Calculated properties

[LDA (VWN)] Co3PtNi2 (space group P2/m): density of states within about 0.2 eV of the Fermi energy = 1.196 states/eV per atom, degree of spin polarisation around EF = -69.76 %, largest atomic spin magnetic moment = 1.746 Bohr magnetons
[LAK] Nb2C (space group P-3m1), +2.25% biaxial strain in the (10-10) plane: density of states within about 0.2 eV of the Fermi energy = 0.304 states/eV per atom, Fermi velocity averaged over the Fermi surface = 3.819 10⁵ m/s